DFT results

defect chalcopyrite MnGa2Se4; r²SCAN; specific heat at constant volume at 298 K: 0.323 J g⁻¹ K⁻¹
tetragonal Cu4TiSe4 (I-42m, no. 121), conduction electrons; r2SCAN + spin-orbit coupling (remark: The undoped crystal's own electrons and holes change the coefficient by 10 μV/K or more up to 10¹⁸ per cm³ at 900 K, and the second set's often at heavier doping and lower temperature too. Those values hang on the gap, and on giving electrons and holes the same relaxation time. r2SCAN usually makes a gap too narrow. HSE06 gives these bands a gap of 2.05 eV); maximum power factor divided by relaxation time at room temperature: 12 ×10¹⁰ W/(m K² s); maximum power factor divided by relaxation time at 600 K: 26 ×10¹⁰ W/(m K² s); maximum power factor divided by relaxation time at 900 K: 38 ×10¹⁰ W/(m K² s)
orthorhombic Cd2OSe (Pnma, no. 62), at 300 K; r²SCAN; κL along a in a single 100 nm grain: 0.80 W m⁻¹ K⁻¹; single-grain lattice thermal conductivity κl (b axis, 100 nm grain): 1.5 W m⁻¹ K⁻¹; c-axis κph within one 100 nm crystallite: 0.81 W m⁻¹ K⁻¹
monoclinic KLaPdO3 (C2/m, no. 12); HSE; ε∞: 4.42; refractive index (RI): 2.10; optical birefringence: 0.348; sub-bandgap reflectance: 0.126; electronic polarisability: 12.2 Å³ per formula unit